Within r²SCAN, Ni4La2Ge3P [P-4m2, #115] is found to have a states at the Fermi level of 0.60 per eV per atom. BaPtAl2 [R-3m] was studied in r²SCAN, where its volume equals 25.0 Å³ per atom. Within r²SCAN, Ta2SrF11 [Ibam, #72] is found to have a volume of 15.3 Å³ per atom. Within r²SCAN+rVV10, C8H12CuN4O6V2 [P21/c, #14] is found to have a formation energy of -0.65 eV per atom. MoOF [C2/m, #12] was studied in r²SCAN+U+rVV10 shifted to the HSE06 gap, where its refractive index at long wavelengths equals 2.10, its electronic permittivity equals 4.39, its refractive index at 589 nm equals 2.18, its birefringence at long wavelengths equals 0.220, its birefringence at 589 nm equals 0.242 and its Abbe number equals 15. Within r²SCAN, Ru4Ca3Ge4 [I-43m, #217] is found to have a shear modulus of 46.5 GPa, a Young's modulus of 123 GPa, a Poisson ratio of 0.32, a density of 6.27 g/cm³, a hydrostatic bulk modulus of 117 GPa and a universal anisotropy index of 0.09. SmRbGeS4 [P21/m, #11] was studied in r²SCAN+rVV10 (remark: 4f levels left out), where its energy above hull equals 0.0 meV/atom and its density equals 3.96 g/cm³. Within HSE06, MoPaK2O6 [I4/mmm, #139] is found to have a computed band gap of 1.52 eV. Within r²SCAN+rVV10, C6H18FeHgN4S5Sb2 [P-1, #2] is found to have a sizes of spin moments (with spin-orbit coupling, Fe) of 3.30 μB. Within HSE06, C32H22F2N6NiS4 [P-1, #2] is found to have a computed band gap of 2.69 eV. Within r²SCAN, Ti4PdSi [P4/mcc] is found to have a plasma frequency of 1.89 eV, a rms Fermi velocity of 1.91 ×10⁵ m/s, a resistivity times mean free path of 28.7 ×10⁻¹⁶ Ω m², a lowest plasma frequency of 1.73 eV, a highest plasma frequency of 2.17 eV and a resistivity times mean free path along best axis of 23.2 ×10⁻¹⁶ Ω m². Within r²SCAN+U, Ni3PtO8B2 [C2/m, #12] is found to have a computed band gap of 2.51 eV. Ca2ZnSb2 [P21/c] was studied in r²SCAN+rVV10, where its energy above hull equals 11 meV/atom, its cohesive energy equals 3.29 eV/atom, its density equals 4.66 g/cm³ and its formation energy with spin-orbit coupling equals -0.945 eV/atom. Within r²SCAN+rVV10, Zr2MnTl2S6 [C2/m, #12] is found to have a net magnetic moment of 0.00 μB per atom. Within r²SCAN+rVV10, HgPbBr4 [C2/m, #12] is found to have a field gradient Vzz (Pb) of 6.20 ×10²¹ V/m² and a field gradient's asymmetry (Pb) of 0.73. potassium calcium iodide [Cmcm, #63] was studied in r²SCAN shifted to the HSE06 gap + SOC, where its onset of direct absorption at 1 per μm equals 4.74 eV, its computed onset above band gap equals 0.40 eV, its onset of direct absorption at 10 per μm equals 5.42 eV, its direct absorption at 589 nm equals 0.00 per μm and its efficiency of an ideal solar cell 0.5 μm thick by direct absorption equals 0.0 %. Cs2Li2BaBr6 [C2/m] was studied in r²SCAN+rVV10, where its formation energy equals -1.99 eV per atom. Within r²SCAN+U, Co3La4O10 [Fmm2, #42] is found to have a bulk modulus of 174 GPa. Within r²SCAN, SnLi2RbF8 [P-1, #2] is found to have an electron mass (at 6° from [1−10]) of 11 m_e and an electron mass (at 7° from [110]) of 33 m_e. Within r²SCAN, Nb12Ga3Si [Pmmm] is found to have a unscreened plasma energy of free electrons of 3.56 eV, a lowest plasmon of 19.55 eV, a sunlight absorbed by an opaque piece of 37 %, a daylight through a 10 nm film of 18 %, a width of hyperbolic range of 0.00 eV and a mean interband ε2 from 800 to 2500 nm of 47. MoZr5N6 [C2/m, #12] was studied in r²SCAN (remark: metallic, and in good metals electrons carry most of the heat), where its bulk over shear modulus equals 1.89, its longitudinal sound speed equals 7.84 km/s, its transverse sound speed equals 4.37 km/s, its mean sound speed equals 4.87 km/s, its Debye temperature equals 638 K and its minimum lattice thermal conductivity equals 1.8 W/(m K). NpRb2F6 [P-31m, #162] was studied in r²SCAN, where its computed band gap equals 2.04 eV. Sn2Pd2TaY [Pmn21, #31] was studied in r²SCAN, where its formation energy equals -0.63 eV per atom. Within r²SCAN, InPd2Pr2 [P4/mbm, #127] is found to have a states at the Fermi level per eV per atom of its element (Pr 5d) of 0.74, a states at the Fermi level per eV per atom of its element (Pd 4d) of 0.14, a states at the Fermi level per eV per atom of its element (In 5s) of 0.038 and a states at the Fermi level per eV per atom of its element (In 5p) of 0.67. Ti2Tl2O7 [C2/m, #12] was studied in r²SCAN shifted to the HSE06 gap, where its onset of direct absorption at 1 per μm equals 3.31 eV, its computed onset above band gap equals 0.15 eV, its onset of direct absorption at 10 per μm equals 4.25 eV, its direct absorption at 589 nm equals 0.00 per μm and its efficiency of an ideal solar cell 0.5 μm thick by direct absorption equals 1.9 %. RhRuMgPu [F-43m, #216] was studied in r²SCAN, where its colour CIELAB (L*) equals 78, its colour CIELAB (a*) equals 1, its colour CIELAB (b*) equals 4 and its colour CIELAB (C*) equals 4. Within HSE06, Ta6CaC3S6 [C2/m, #12] is found to have a computed band gap with spin-orbit coupling of 0.00 eV. SnMn2PbO8 [Cmmm, #65] was studied in r²SCAN+U, where its field gradient Vzz (Sn) equals 6.86 ×10²¹ V/m² and its field gradient's asymmetry (Sn) equals 0.13. Sn2GeSi [I-42d] was studied in r²SCAN, where its gap slope with pressure equals 138 meV/GPa, its computed gap slope with log volume equals -8.17 eV, its computed least direct gap slope with log volume equals -8.17 eV and its hydrostatic bulk modulus equals 59.3 GPa. AgSeF6 [Fm-3m] was studied in r²SCAN, where its unscreened plasma energy of free electrons equals 2.68 eV, its lowest plasmon equals 1.11 eV, its interband onset equals 1.17 eV, its width of clear window above plasmon equals 0.07 eV, its plasmonic quality −ε1/ε2 at 633 nm equals 4.4 and its sunlight absorbed by an opaque piece equals 60 %. Au2Ag9La3 [Immm, #71] was studied in r²SCAN, where its electrons per atom (filled shells, La 5d) equals 2.2, its band centre from the Fermi level (filled shells, La 5d) equals -2.42 eV, its electrons per atom (filled shells, La 4f) equals 0.2, its band centre from the Fermi level (filled shells, La 4f) equals -2.19 eV, its electrons per atom (filled shells, Ag 4d) equals 9.8 and its band centre from the Fermi level (filled shells, Ag 4d) equals -5.01 eV. SnGa2Au5La [P4/mmm, #123] was studied in r²SCAN, where its formation energy equals -0.44 eV per atom.